Simulation summary

Q: What does PBEsol ΔSCF on r2SCAN+rVV10 geometries give for a C atom (bonded to 3 H and O) of intact adsorbed Hf(MeCp)2Me(OMe) on dehydrated amorphous SiO2 with strained, exposed Si sites and 1.4 free OH/nm² (adsorbate coverage of 0.69 per nm²) (remark: its lab check passed, but had no case like this; one small patch, and a learned potential made the glass; the surface is metastable, as it has a lower form)?
A: The C 1s binding energy (referenced to the vacuum level of the adsorbate-free surface, calibrated to one measured line) is 291.84 eV.

Q: What does RPBE ΔSCF on r2SCAN+rVV10 geometries give for a C atom (in C10H9Ru; bonded to H, 2 C and Ru; one of 8 alike) of the adsorbed product of the step RuCp2 → C10H9Ru* + H* (RuCp2 dissociates at a C-H bond of a ring) on Ru(0001)-p(2×2)-O (θ = 1/4, hcp sites) (adsorbate coverage of 0.99 per nm²) (remark: its lab check passed, but had no case like this; the product may have lower forms; the hole is probably overscreened in this small cell; a charge-transfer final state, so the main line may lie higher)?
A: The binding energy of the C 1s photoemission line (zero at the Fermi level, calibrated using one measured line) is 284.79 eV.

Task: estimate the PBEsol ΔSCF on r2SCAN+rVV10 geometries result for a C atom (bonded to 3 H and N; one of 8 alike) of intact adsorbed Sn(NMe2)4 on O(2×1)/Mo(110) with threefold-hollow adsorption at θ_O = 0.5 (adsorbate coverage of 0.89 per nm²) (remark: its lab check passed, but had no case like this; the hole is probably overscreened in this small cell; a charge-transfer final state, so the main line may lie higher).
Answer: binding energy of the C 1s photoemission line (zero at the Fermi level, calibrated using one measured line) 285.82 eV